Crystal; Symmetry; Functional; Remark; Theoretical bandgap difference (lowest direct − fundamental, DD-RSH-CAM) [eV]
CdZn2Te3; Cc; DD-RSH-CAM with spin-orbit coupling; -; 0.00
CdSi2O5; Pbam; DD-RSH-CAM with spin-orbit coupling; -; 0.05
NaLiTe; Pnma; DD-RSH-CAM with spin-orbit coupling; -; 0.00
Zr3SnO8; P-43m; DD-RSH-CAM with spin-orbit coupling; -; 0.04
trigonal LiNbO3; -; DD-RSH-CAM with spin-orbit coupling; -; 0.10
Ca2HfO4; C2/m; DD-RSH-CAM with spin-orbit coupling; -; 0.00
GaAl3P4; P-43m; DD-RSH-CAM with spin-orbit coupling; -; 0.00
PbC4O4; I4/mcm; DD-RSH-CAM with spin-orbit coupling; -; 0.25
ScSbS3; Pnma; DD-RSH-CAM with spin-orbit coupling; -; 0.08
CaY2Se2S2; P2/m; DD-RSH-CAM with spin-orbit coupling; -; 0.00
CdAlSbTe; R3m; DD-RSH-CAM with spin-orbit coupling; -; 0.00
CaZn2N2; P-3m1; DD-RSH-CAM with spin-orbit coupling; -; 0.00
Ba2InGaO5; Imma; DD-RSH-CAM with spin-orbit coupling; -; 0.00
SrMg3SnN4; Cm; DD-RSH-CAM with spin-orbit coupling; -; 0.01
SrPdTeO6; P312; DD-RSH-CAM with spin-orbit coupling; -; 0.05
CuCdGaS3; Cm; DD-RSH-CAM with spin-orbit coupling; -; 0.00
Hg2CdZnS4; I-42m; DD-RSH-CAM with spin-orbit coupling; -; 0.00
GaAl2P3; Cc; DD-RSH-CAM with spin-orbit coupling; -; 0.36
Pb2CdTeO6; C2/c; DD-RSH-CAM with spin-orbit coupling; -; 0.54
Na4WO5; P-1; DD-RSH-CAM with spin-orbit coupling; -; 0.02
cristobalite-like GeSe2; I-42d; DD-RSH-CAM with spin-orbit coupling; -; 0.37
Tm2Te4O11; C2/c; DD-RSH-CAM; 4f levels left out; 0.07
ordered Ge0.5Si0.5O2; I-4; DD-RSH-CAM with spin-orbit coupling; -; 0.10
Cu2Ga2Te3S; C2; DD-RSH-CAM with spin-orbit coupling; -; 0.00
Ca2Hf3O8; C2/m; DD-RSH-CAM with spin-orbit coupling; -; 0.13
Sr2ScTaO6; P21/c; DD-RSH-CAM with spin-orbit coupling; -; 0.04
In2SeS2; I41md; DD-RSH-CAM with spin-orbit coupling; -; 0.00
SrAg2GeS4; I-42m; DD-RSH-CAM with spin-orbit coupling; -; 0.65
Rb2LiAlF6; Fm-3m; DD-RSH-CAM with spin-orbit coupling; -; 0.00
MgTe; F-43m; DD-RSH-CAM with spin-orbit coupling; -; 0.00
ZrOTe; P4/nmm; DD-RSH-CAM with spin-orbit coupling; -; 0.14
sulvanite Cu3NbTe4; P-43m; DD-RSH-CAM with spin-orbit coupling; -; 0.59